First-principles data

## Ag₄Au₈LaY [P4/mmm]
PET-OMAD-S (machine-learned potential) results
formation energy: -0.38 eV per atom

## CaMoO4 [P2/c]
r2SCAN results
electron effective mass m*: 1.63 mₑ

## Ca₂GeRhSn [C2/m], neutral V(Ge) center, 30-atom cell, from the pure elements
PBEsol results
formation energy E_f: 2.73 eV

## Cu₄RhSc [F4̄3m], Lu(Sc) center, 1 in 4
r2SCAN results
lattice parameter a: 6.839 angstrom
average distance from the dopant site to its 16 nearest neighbors: 2.889 angstrom
change in average atomic volume: 1.042 %

## Ta₂W₃, (001)-oriented film, about 8 Å thick ({100} on the underlying cubic axes)
HSE06 results
electronic density of states near the Fermi level (within about 0.2 eV): 1.246 states/eV per atom

## Cu₄InTi₃ [P4/mmm]
PBEsol+DMFT results
maximum PM-phase persistent d-shell moment: 0.718 μB
max. d-shell μ_inst: 1.756 μB

## Al₄CoNi₂ [C2/m]
r2SCAN results
minimum interatomic distance: 2.394 angstrom

## AgAu₃La₄ [Pm], Hf(La) center (site 4 of 4), 1 in 16
r2SCAN results
electronic density of states near the Fermi level (within about 0.4 eV): 0.839 states/eV per atom

## CoIn₅Yb [P4/mmm]
PBEsol results
remark: doubtful: the average over energy may be far from the value at the Fermi level itself, and can even change the other way
electronic density of states near the Fermi level (within about 0.4 eV): 1.457 states/eV per atom

## (1 0 0)-oriented S₅TeZn₆ surface [C2], 11.6 Å film
PBEsol results
calculated minimum vertical band gap: 1.883 eV

## BaAl4Se7 [Pc], neutral Al vacancy (site 1 of 4), 24-atom cell, from the pure elements
MACE-MPA-0 (machine-learned potential) results
formation energy E_f: 3.30 eV

## RbPdF6, (11-20) film, about 8 Å thick (on the ordered crystal's own axes)
r2SCAN results
remark: doubtful: the average over energy may be far from the value at the Fermi level itself, and can even change the other way
electronic density of states near the Fermi level (within about 0.2 eV): 1.602 states/eV per atom

## MnWO₄ (manganese tungsten oxide) [Cmcm], neutral V(O) center (3-fold site), 36-atom cell, from the pure elements
PBEsol results
remark: not the ground state
formation energy E_f: 5.37 eV

## Ni2AuAgSn4 [C2/m], (010) surface, 4.1 Å film
LDA results
vacuum work function: 4.51 eV

## As₆Ga₇InP₂ [Cmm2]
DD-r2SCANH results
calculated maximum gap around the Fermi energy: 1.475 eV
calculated energy gap between occupied and unoccupied states: 1.475 eV

## (0 1 0)-oriented Au₄Cu₂Zn₃ surface [C2/m], 7.6 Å film
r2SCAN results
average nearest-neighbor distance ⟨dNN⟩: 2.600 angstrom
film thickness measured between the outermost atomic centers: 5.792 angstrom
minimum interatomic distance: 2.549 angstrom

## perovskite SrHfS3 [Pnma], (100) surface, 3.5 Å film
vdW-DF3-opt1 results
remark: doubtful: it includes the strain energy of another functional's geometry
E_surf: 1.10 J m⁻²

## CuScSe₄Zr [Imma], neutral V(Se) center (next to 1 Cu, 2 Sc and 1 Zr), 28-atom cell
r2SCAN+D3(BJ) results
remark: doubtful
total spin magnetic moment of the cell: 0.444 μB
max. atomic spin moment ms: 0.091 μB

## (0 0 1)-oriented Pb₅SSe₄ surface [I4/m], 12.1 Å film
WC results
ionization energy: 4.52 eV

## SeZr [Cmcm]
PBEsol results
formation energy: -1.42 eV per atom

## C₂TcU [Pnma]
TM results
electronic density of states near the Fermi level (within about 0.4 eV): 1.221 states/eV per atom

## KNaC2 [Pnma]
r2SCAN results
formation energy: 0.05 eV per atom

## (112̄0)-oriented Bi₂LaY surface [R3̄m], 9.1 Å film
PBEsol results
vacuum work function: 3.68 eV

## Ga₂Te₅ (digallium pentatelluride) [Cmc2₁], two-dimensional (2D) nanosheet, 2 layers
HSE06+D3 results
remark: doubtful
ionization energy: 5.25 eV